Calculated properties

Calculations on ThO₂ (thoria) in P3̄m1, trigonal (gap: G0W0) with the Bethe-Salpeter equation (on r²SCAN's bands, from G0W0's gap) yield a calculated first bright exciton energy (based on the G0W0 gap) of 5.73 eV.

Calculations on Al₅AsO₉ in P3̄, trigonal with the Bethe-Salpeter equation (on r²SCAN's bands, from G0W0's gap) yield a calculated first bright exciton energy (based on the G0W0 gap) of 6.17 eV.

With the Bethe-Salpeter equation (on r²SCAN's bands, from G0W0's gap), we obtain for LiCl in P63/mmc (gap: G0W0) a calculated first bright exciton energy (based on the G0W0 gap) of 8.47 eV.

With the Bethe-Salpeter equation (on r²SCAN's bands, from G0W0's gap), we obtain for MgWO₄ (magnesium tungsten oxide) in C2/m, monoclinic (gap: G0W0) a calculated first bright exciton energy (based on the G0W0 gap) of 5.54 eV.

Calculations on SO2 in Aea2 (gap: G0W0) with the Bethe-Salpeter equation (on r²SCAN's bands, from G0W0's gap) yield a calculated first bright exciton energy (based on the G0W0 gap) of 3.69 eV.

With the Bethe-Salpeter equation (on r²SCAN's bands, from G0W0's gap), we obtain for CsH (cesium hydride) in Cmcm, orthorhombic a calculated first bright exciton energy (based on the G0W0 gap) of 4.23 eV.

With the Bethe-Salpeter equation (on r²SCAN's bands, from G0W0's gap), we obtain for S₃O₈ in P1, triclinic (gap: G0W0) a calculated first bright exciton energy (based on the G0W0 gap) of 5.30 eV.

With the Bethe-Salpeter equation (on r²SCAN's bands, from G0W0's gap), we obtain for alarsite (aluminium arsenate) (gap: G0W0) a calculated first bright exciton energy (based on the G0W0 gap) of 7.19 eV.

Calculations on GeMoN₂S in P3m1, trigonal (gap: G0W0) with the Bethe-Salpeter equation (on r²SCAN's bands, from G0W0's gap) yield a calculated first bright exciton energy (based on the G0W0 gap) of 2.10 eV.

Calculations on CsKLi12S7 in P-6 (gap: G0W0) with the Bethe-Salpeter equation (on r²SCAN's bands, from G0W0's gap) yield a calculated first bright exciton energy (based on the G0W0 gap) of 5.49 eV.

Calculations on K2Si2O5 in Cc (gap: G0W0) with the Bethe-Salpeter equation (on r²SCAN's bands, from G0W0's gap) yield a calculated first bright exciton energy (based on the G0W0 gap) of 6.81 eV.

With the Bethe-Salpeter equation (on r²SCAN's bands, from G0W0's gap), we obtain for vacancy-ordered double perovskite rubidium hexabromostannate in Fm3̄m, cubic (gap: G0W0) a calculated first bright exciton energy (based on the G0W0 gap) of 3.42 eV.

Calculations on ScCa₂RbO₄ in Cmmm, orthorhombic (gap: G0W0) with the Bethe-Salpeter equation (on r²SCAN's bands, from G0W0's gap) yield a calculated first bright exciton energy (based on the G0W0 gap) of 5.62 eV.

With the Bethe-Salpeter equation (on r²SCAN's bands, from G0W0's gap), we obtain for NaInSiO4 in Pnma (gap: G0W0) a calculated first bright exciton energy (based on the G0W0 gap) of 5.69 eV.

Calculations on Ga₂SnGeO₈B₂ in P2₁/m, monoclinic (gap: G0W0) with the Bethe-Salpeter equation (on r²SCAN's bands, from G0W0's gap) yield a calculated first bright exciton energy (based on the G0W0 gap) of 4.34 eV.

With the Bethe-Salpeter equation (on r²SCAN's bands, from G0W0's gap), we obtain for Na₂WO₄ (disodium tungstate) in C2/c, monoclinic (gap: G0W0) a calculated first bright exciton energy (based on the G0W0 gap) of 4.79 eV.

Calculations on Hf3GeO8 in I-42m (gap: G0W0) with the Bethe-Salpeter equation (on r²SCAN's bands, from G0W0's gap) yield a calculated first bright exciton energy (based on the G0W0 gap) of 6.58 eV.

With the Bethe-Salpeter equation (on r²SCAN's bands, from G0W0's gap), we obtain for ordered Cs₀.₅Rb₀.₅Br₃ in I422, tetragonal (gap: G0W0) a calculated first bright exciton energy (based on the G0W0 gap) of 3.42 eV.

Calculations on MgK₂Br₂Cl₂ in I4/mmm, tetragonal with the Bethe-Salpeter equation (on r²SCAN's bands, from G0W0's gap) yield a calculated first bright exciton energy (based on the G0W0 gap) of 6.87 eV.

Calculations on CsSnVO4 in P3m1 (gap: G0W0) with the Bethe-Salpeter equation (on r²SCAN's bands, from G0W0's gap) yield a calculated first bright exciton energy (based on the G0W0 gap) of 4.15 eV.

With the Bethe-Salpeter equation (on r²SCAN's bands, from G0W0's gap), we obtain for Ga₂K₂As₂O₇ in P3̄m1, trigonal (gap: G0W0) a calculated first bright exciton energy (based on the G0W0 gap) of 5.59 eV.

With the Bethe-Salpeter equation (on r²SCAN's bands, from G0W0's gap), we obtain for Ga₂BAs₃O₁₂ in I4̄, tetragonal (gap: G0W0) a calculated first bright exciton energy (based on the G0W0 gap) of 6.26 eV.

Calculations on NZP-type KZr₂As₃O₁₂ (gap: G0W0) with the Bethe-Salpeter equation (on r²SCAN's bands, from G0W0's gap) yield a calculated first bright exciton energy (based on the G0W0 gap) of 6.32 eV.

Calculations on Sn₃PO₄F₃ in R3, rhombohedral with the Bethe-Salpeter equation (on r²SCAN's bands, from G0W0's gap) yield a calculated first bright exciton energy (based on the G0W0 gap) of 5.17 eV.

With the Bethe-Salpeter equation (on r²SCAN's bands, from G0W0's gap), we obtain for CsHF₂ (cesium hydrogen difluoride) in Pmn2₁, orthorhombic (gap: G0W0) a calculated first bright exciton energy (based on the G0W0 gap) of 9.26 eV.

With the Bethe-Salpeter equation (on r²SCAN's bands, from G0W0's gap), we obtain for CsS₂O₃ in C2, monoclinic (gap: G0W0) a calculated first bright exciton energy (based on the G0W0 gap) of 5.42 eV.

With the Bethe-Salpeter equation (on r²SCAN's bands, from G0W0's gap), we obtain for TiCs₂Ge₃O₉ in P6₃/m, hexagonal (gap: G0W0) a calculated first bright exciton energy (based on the G0W0 gap) of 4.63 eV.

Calculations on KPN2 in I-42d with the Bethe-Salpeter equation (on r²SCAN's bands, from G0W0's gap) yield a calculated first bright exciton energy (based on the G0W0 gap) of 5.65 eV.

With the Bethe-Salpeter equation (on r²SCAN's bands, from G0W0's gap), we obtain for CaLi₄N₃H₃ in Imm2, orthorhombic a calculated first bright exciton energy (based on the G0W0 gap) of 3.84 eV.

Calculations on Ta₂ZnMg₃O₉ in P3c1, trigonal (gap: G0W0) with the Bethe-Salpeter equation (on r²SCAN's bands, from G0W0's gap) yield a calculated first bright exciton energy (based on the G0W0 gap) of 5.57 eV.

With the Bethe-Salpeter equation (on r²SCAN's bands, from G0W0's gap), we obtain for BeB2O4 in R-3 (gap: G0W0) a calculated first bright exciton energy (based on the G0W0 gap) of 10.29 eV.

Calculations on BaGa2As2O7 in R-3 (gap: G0W0) with the Bethe-Salpeter equation (on r²SCAN's bands, from G0W0's gap) yield a calculated first bright exciton energy (based on the G0W0 gap) of 5.53 eV.